amorphous InGaZnO4 of low density (5.24 g/cm³), O atom (bonded to 1 In, 1 Ga and 1 Zn; 3.55 Å from the defect) at interstitial H (charge -1; as a hydroxyl; nearest metals Ga at 2.5 Å, In at 2.6 Å, Zn at 2.8 Å, In at 3.0 Å and In at 3.1 Å) by HSE06 on r2SCAN geometries (remark: such values missed their lab check; a learned potential made the glass; metals trap two of the electrons, and in HSE06 such forms are almost never as stable as charge +1) → ¹⁷O quadrupolar coupling constant C_Q 6.18 MHz